- AlBN₂ (space group P3m1, no. 156), at 6 GPa: hybrid DFT (HSE06) computed energy band gap 5.63 eV
- 6H-ZnS (space group P63mc), at 1.5 GPa: DFT (r2SCAN) computed energy band gap 2.81 eV; vs lab value: ZnS (6H, P63mc) at ambient pressure: band gap = 3.84 eV
- TiCl₃ (space group R3̄, no. 148), at 3 GPa: DFT (r2SCAN) computed energy band gap 0.00 eV
- Hf₂ZrS₆ (space group Cm, no. 8): hybrid DFT (HSE06) computed energy band gap 1.83 eV